First-principles data

r2SCAN gives an O atom (bonded to 2 In, 1 Ga and 1 Zn; 3.38 Å from the defect) at interstitial H (charge -1; as a hydroxyl; nearest metals Zn at 2.2 Å, Zn at 2.4 Å, In at 2.8 Å, Ga at 2.9 Å and Zn at 3.1 Å) in amorphous InGaZnO4 (remark: such values missed their lab check; a learned potential made the glass; metals trap two of the electrons, and in HSE06 such forms are almost never as stable as charge +1; includes a lasting rearrangement of the glass) a ¹⁷O quadrupolar coupling constant C_Q of 3.61 MHz and a η (EFG) of 0.79.